Simulation summary

| compound | space group | case | functional | remark | result |
|---|---|---|---|---|---|
| a-InGaZnO₄ (cooling rate 3 K/ps) | - | O atom (bonded to 2 Ga and 1 Zn; 2.64 Å from the defect) at an O vacancy holding one H (charge -1; as H on metal; the missing O was bonded to 2 In and 1 Ga; nearest metals Ga at 1.5 Å, In at 1.8 Å, In at 2.3 Å, Zn at 3.1 Å and Zn at 3.2 Å) | r2SCAN | such values missed their lab check; a learned potential made the glass; it may ionize in a larger cell; metals trap two of the electrons, and in HSE06 such forms are almost never as stable as charge +1 | NQCC C_Q for ¹⁷O 5.39 MHz; EFG asymmetry parameter η 0.27 |
| electron-impact ion-pair formation from gas-phase CHF₂CF₂CH₂F producing CHF₂CF₂⁻ and CH₂F⁺ | - | parent molecule: 1,1,2,2,3-pentafluoropropane | ωB97M-V//ωB97X-D3(BJ) | not checked against measurements | thermodynamic threshold (T = 0 K) 11.34 eV |
| gaseous Sn(OtBu)2 | - | name: bis(tert-butoxo)tin | PBE0-D3(BJ)//ωB97X-D3(BJ) | not checked against measurements | VIE 8.52 eV; IE_ad 8.26 eV; vertical electron affinity EA_v 0.42 eV; electron affinity E(optimized neutral) − E(optimized anion) 0.73 eV; E(neutral) − E(anion) at the anion's equilibrium geometry 1.00 eV |
| reaction cyclo[CH2CHCHCHCHCH]* → C6H6* + H* on Si-terminated Mo5Si3(110) | - | - | optB88-vdW//rev-vdW-DF2 | the same calculation in rev-vdW-DF2 missed its lab check | forward activation barrier from the adsorbed reactant 0.89 eV |
| amorphous WO3 with 4.1 OH per nm² (a model of tungsten's native oxide) | - | reaction O-H* + Ru(C6H6)(chd) → O-Ru(C6H6)(chd·H)* (Ru(C6H6)(chd) = (benzene)(1,3-cyclohexadiene)ruthenium), 1.46 nm² cell | rev-vdW-DF2//r²SCAN+rVV10 | r2SCAN+rVV10 missed its lab check on barriers; a lower path may exist; one patch of a glass that a learned potential made; the saddle may be that of another motion | activation barrier from the adsorbed state 0.34 eV; transition-state energy relative to the separated reactants -0.52 eV |
| addition reaction WO₂Cl₂ + N₂H₄ → WO(NH₂NH)(OH)Cl₂ in the gas phase | - | - | transition-state theory with Eckart tunneling on CCSD(T)//ωB97X-D3(BJ) | not checked against measurements; may be far slower at low pressure; its basis overbinds saddles with such heavy atoms, so the barrier is probably too low | log10 of the high-pressure-limit rate constant (cm³ molecule⁻¹ s⁻¹) at 100 °C -20.6; log10 of the high-pressure-limit rate constant (cm³ molecule⁻¹ s⁻¹) at 200 °C -19.6; log10 of the high-pressure-limit rate constant (cm³ molecule⁻¹ s⁻¹) at 300 °C -18.8; log10 of the high-pressure-limit rate constant (cm³ molecule⁻¹ s⁻¹) at 400 °C -18.2 |
| amorphous In-Ga-Zn-O (In:Ga:Zn = 2:1:2) | - | O atom (bonded to 1 In and 3 Zn; 1.97 Å from the defect) at interstitial H (charge -1; as a hydroxyl; nearest metals Ga at 2.3 Å, In at 2.4 Å, Zn at 2.7 Å, In at 2.7 Å and Zn at 2.8 Å) | LAK on r²SCAN geometries | such values missed their lab check; a learned potential made the glass; it may ionize in a larger cell; metals trap two of the electrons, and in HSE06 such forms are almost never as stable as charge +1 | NQCC C_Q for ¹⁷O 2.69 MHz |
| In single atom on pristine 1T-phase PtSe₂ monolayer, free-standing | - | - | HSE06+rVV10 on r²SCAN+rVV10 geometries | the same calculation in r2SCAN+rVV10 missed its lab check; may not be converged | E_bind at the most favourable binding site, free-atom reference, positive when bound 1.95 eV; energy at the top of the pass-through barrier, relative to the atom far from the sheet 0.12 eV |
| the aqueous cleavage of the Si-O bond of SiH2(SiH3)-OH (a cluster model of silicon) by HF with H3O⁺ | - | 3 further explicit waters, etchant at 1 mol/L, its parts already together, an alternative to the lowest path found, direct path with no adduct | r²SCAN-D4/SMD//B3LYP-D4 | this method missed its lab check | activation free energy at 25 °C (largest rise from the reactants or any earlier minimum) 55.1 kJ/mol |
| ruthenium deposition on Ru(101̄5) via successive (η6-PhEt)Ru(η4-butadiene) and CH₃OH thermal ALD half-cycles | - | doses: 10 Pa for 2 s then 100 Pa for 10 s, with 5 s purges, PhEt: ethylbenzene | a mean-field microkinetic model on RPBE//rev-vdW-DF2 (worse than guessing on published processes) | this model missed its lab check; every site acts as a step edge in the model; the precursor already loosens a ligand as it lands; the model has no sink for the precursor's carbon, so any that stays limits growth; self-limited growth, with solid C favoured | net growth per cycle (GPC) of Ru at 300 °C 0.29 atoms/nm² |
| free-standing (001) slab of polar orthorhombic (Pca21) HfO₂ with 3 cation layers | - | c as the polar axis, 1×2 slab, 1 O²⁻ removed from the negative side and placed on the positive side in each 52 Å² cell | LDA on r²SCAN+rVV10 geometries | not checked against measurements | polymorph energy of the bulk from which the slab was cut, measured from the monoclinic (P21/c) bulk 48.6 meV per cation |
| bixbyite Dy2O3 | - | Si on Dy's site, on the 24d site with 6 O neighbours at a mean 2.28 Å | HSE06 | the host's gap may be too narrow; this method missed its lab check; 4f levels left out | transition level ε(+/0) measured from the VBM 4.85 eV; transition level ε(+/0) measured down from the CBM 0.62 eV |
| heavily lanthanum-doped ZnO (P63mc, 6.25% of the zinc replaced, 2.6×10²¹ dopant atoms/cm³) | - | periodic dopants in charge state q = 0, undoped lattice parameters from r2SCAN, w/o SOC | TASK on r²SCAN geometries | the same calculation in HSE06 missed its lab check | rigid-band optical mass m*_opt along c of the undoped crystal at matched electron density 0.545 m_0; m*_opt ⊥ c (undoped host, rigid bands, same n) 0.567 m_0 |
| the gas-phase dissociation GaH3(NMe3)⁺ → GaH2(NMe3)⁺ + H | - | - | ωB97M-V//ωB97X-D3(BJ) | not checked against measurements | E_diss at 0 K 0.13 eV |
| SiH3I adsorbed on Si-terminated CoSi2(111) | - | - | detailed balance with unit sticking on rev-vdW-DF2 | this method missed its lab check on binding energies | log10 k_des(200 °C) in s⁻¹ 11.9; log10 k_des(300 °C) in s⁻¹ 12.4; log10 k_des(400 °C) in s⁻¹ 12.8 |
| Ru2Al3 | I4/mmm | randomly placed Al vacancies, 12.0 per 100 lattice sites, or 20% of the Al sites | PBEsol | the lattice partly rebuilt itself on relaxing; a cell changed shape, which a film might not allow; not fully relaxed | density ρ 7.13 g/cc; relative volume difference from the pristine crystal with the same number of sites (uncertain by 0.5 percentage points or more) -7.8 % |
| Si-terminated fluorite NiSi2(111) with one surface Ni vacancy per cell | - | termination with the outermost layer 0.78 Å above the (Ni) layer beneath it, 151 Å² surface supercell | r²SCAN + Boltzmann transport | this method missed its lab check on pure metals | 1 - p (0 for a specular surface) 0.569; resistivity size-effect coefficient per surface, Δρ × t, thick-film limit 17.25 μΩ cm nm; σ_d (diffuse scattering, per defect) 11.1 Å²; Δ(ρd) at 1 defect/nm², relative to the clean surface 3.36 μΩ cm nm |
| 0°-aligned WSe₂/WSe₂ bilayer (bottom layer AbA, top layer BcB) | - | anion sites in capitals, lowest plane first, at a biaxial strain of -1% | rev-vdW-DF2 | not checked against measurements | ΔV (top vacuum − bottom vacuum) -49.3 mV; interlayer shear frequency ω_S in the rigid-layer model 14.7 cm-1; out-of-plane rigid-layer mode frequency 25.3 cm-1; splitting between the two highest valence bands at K 57 meV; difference in mean electrostatic potential at the atomic sites (upper layer minus lower) -47.1 mV |
| amorphous In₂O₃ (a-In₂O₃) | - | O atom (neighbours In at 2.04 Å (which has 5 O), In at 2.12 Å (6 O), In at 2.13 Å (5 O); 2.6 Å from the defect) at an O vacancy (charge +2; the missing O was bonded to 4 In; nearest metals In at 2.3 Å, In at 2.5 Å, In at 2.5 Å, In at 2.6 Å and In at 3.1 Å) | HSE06 on r²SCAN geometries | such values missed their lab check; a learned potential made the glass | NQCC C_Q for ¹⁷O 3.89 MHz; EFG asymmetry parameter η 0.37 |
| clean Cu(111) | - | Xe atom (no bond to the surface) of reacted XeF2 (split into Xe (with no bond to the surface) and 2 × F (on Cu)), adsorption density 1.14 nm⁻² | r²SCAN ΔSCF on r²SCAN+rVV10 geometries | its lab check passed, but had no case like this; other products may be lower | Xe 3d5/2 core-electron binding energy (CEBE) from E_F on a scale anchored to one measured line 670.04 eV |
| gaseous RuH(dmbd)(CH3)(CO)2 | - | dmbd: 2,3-dimethylbutadiene | ωB97X-D3(BJ) | a species has a lower, rearranged form | permanent electric dipole moment (μ) 2.88 D |
| reaction Sc(Cp)* → Sc* + (Cp)* on Al/Sc-terminated Al3Sc(111) | - | - | r²SCAN+rVV10//rev-vdW-DF2 | this method puts whole depositions too far uphill | ΔE_r (each adsorbed species calculated separately) 1.43 eV |
| H₂ adsorbed on Cl-terminated Si(100)-(2×1) with one Cl per dimer atom | - | molecular adsorption, coverage 0.85 nm⁻² | HSE06-D3//r²SCAN+rVV10 | not checked against measurements | adsorption energy (negative if bound) -0.06 eV |
| zirconium trialuminide | #221 | Cl at an interstitial site (Clᵢ) | LAK + defect scattering theory | not checked against measurements | dρ_0/dc (c → 0) 16.7 μΩ cm per at.% |